DFT-LDA gives KSbI4 [C2/m] a calculated minimum direct band gap of 1.550 eV. hybrid DFT (HSE06) gives monoclinic Ag2HgSiSTe3 [Cm] a calculated minimum direct band gap of 1.084 eV. DFT (PBEsol) predicts that orthorhombic LiCuZnHfS4 [P222] (-1% uniaxial strain along [010]) has a calculated minimum direct band gap of 1.426 eV. PBE0 predicts that rhombohedral MgHgCd2Te4 [R3m] has a calculated minimum direct band gap of 1.734 eV.